Calculated properties

unimolecular rate theory on CCSD(T)//PBE0-D3(BJ) predicts that gaseous RhCl3 (at 10 Pa with 100 Pa N2 as the bath gas) (remark: the same calculation in ωB97M-V missed its lab check on main-group rates; the vapour is mostly oligomers, which may decompose faster; faster routes may be missing; the fastest channel needs a change of spin, so may be far slower; a ground state's spin is unsure; the program warned about an electronic state) has a log10 of an upper bound on the total one-step unimolecular decomposition rate by way of monomers in s⁻¹ (100 °C) of -21.9, a log10 of an upper bound on the total one-step unimolecular decomposition rate by way of monomers in s⁻¹ (200 °C) of -13.5, a log10 of an upper bound on the total one-step unimolecular decomposition rate by way of monomers in s⁻¹ (300 °C) of -8.1, a log10 of an upper bound on the total one-step unimolecular decomposition rate by way of monomers in s⁻¹ (400 °C) of -4.4 and a temperature at which an upper bound on the total one-step unimolecular decomposition rate by way of monomers reaches 0.01 s⁻¹ of 495 °C.